{"formula": "VW2", "sg": "I4/mmm", "xc": "HSE", "ΔEf [eV per atom]": -0.11}
{"formula": "Sc6In2O", "sg": "Fm-3m", "xc": "vdW-DF2", "mean density of states in a window of roughly ±0.2 eV centred on EF [states/eV per atom]": 1.288}
{"formula": "MoRh2Zn", "sg": "P4/mmm", "xc": "rMS-RPBEl", "ΔEf [eV per atom]": -0.32}
{"formula": "W2Nb2Si3Ge", "sg": "Pm", "xc": "PET-OMAD-S (machine-learned potential)", "average volume per atom [A^3/atom]": 15.5}
{"formula": "Cs2Ag2ZnHgSe4", "sg": "C222", "xc": "r2SCAN+D3(BJ)-ATM", "remark": "doubtful", "mean high-frequency relative permittivity": 6.601, "direction-averaged n(0)": 2.569}
{"formula": "HfS3", "sg": "P21/m", "xc": "HSE06+D3", "minimum distance from Hf to its nearest neighbors [Å]": 2.569, "longest Hf bond length in the first coordination shell [Å]": 2.696}
{"formula": "LuCuNO", "sg": "P4/mmm", "xc": "GGA-PBEsol", "ΔEf [eV per atom]": -1.29}
{"formula": "SnSi3", "sg": "Imm2", "case": "+0.8% uniaxial deformation along [001]", "xc": "mBEEF", "computed direct gap Eg,dir [eV]": 0.616}